1. Mg3Zn4O7 [R3m, #160]: HSE06@PBE theoretical width of the largest electronic gap close to EF 2.824 eV, theoretical energy gap between occupied and unoccupied states 2.824 eV
2. CaS [R-3m, #166], neutral calcium vacancy, under +1.2% of biaxial strain in the (111) plane, 32-atom cell: GGA-PBEsol (remark: doubtful: the moment doesn't fit the electron count, so bands are partly filled on this k-mesh) total magnetic moment per cell 1.339 μB, maximum local spin moment 0.165 μB
3. SiO2 (010) [Pna21, #33], 14.1 Å film: GGA-PBEsol IP 8.0 eV [observed: SiO2 (amorphous): ionisation energy 9.4 eV]
4. FeCo4 [I4/mmm, #139]: GGA-PBE a-axis length 2.494 Å, c 17.79 Å, mass per unit volume 8.752 g/cm³, mean NN distance 2.463 Å, minimum distance between any two atoms 2.455 Å
5. HfTe2 [P-3m1], neutral H interstitial, 27-atom cell, Hf-rich: r²SCAN (remark: doubtful: it includes the strain energy of another functional's geometry) E_form 0.6 eV
6. AsSbSTe2 [R3m], sheet, 1 layer: PBE+D3 (remark: doubtful) IP 4.7 eV
7. ScTaPt2 (010) [Amm2, #38], 5.8 Å film: GGA-PBEsol DOS within ~0.2 eV of EF 0.508 states/eV per atom
8. Nb3CN2 [P-6m2, #187], titanium-for-niobium substitution (next to 6 N), 1 in 12: GGA-PBEsol DOS within ~0.4 eV of EF 0.457 states/eV per atom
9. Bi3AsSb4Se6Te6 [Pm, #6]: PBEsol+D3(BJ) (remark: doubtful: the gap is so narrow that the bands may be inverted) harmonic mean of the directional hole effective masses 0.129 m0
10. ordered Ta0.5Nb0.5P (11-20) [P-6m2, #187], 10.0 Å film: GGA-PBE mean NN distance 2.502 Å, geometric slab thickness excluding atomic radii 8.393 Å, minimum distance between any two atoms 2.461 Å
11. TiHfCN [R-3m, #166]: GGA-PBEsol E_form -1.4 eV per atom
12. Zn2Al3 [Immm, #71]: PBE+D3 DOS within ~0.2 eV of EF 0.356 states/eV per atom
13. MnCoP [Pnma]: GGA-PBE DOS within ~0.4 eV of EF 0.511 states/eV per atom, near-EF spin polarization -16.61 %, maximum local spin moment 2.612 μB
14. WO2Br2 [Pmma, #51], two-dimensional structure, 2 layers: DFT-LDA theoretical minimum direct band gap 0.667 eV
15. w-BN (11-20), 10.2 Å film: GGA-PBE mean NN distance 1.517 Å, geometric slab thickness excluding atomic radii 8.859 Å, minimum distance between any two atoms 1.418 Å
16. rhombohedral Bi2Se3 [R-3m, #166], two-dimensional structure, 2 layers: PBEsol+D3 cleaving energy 0.5 J/m2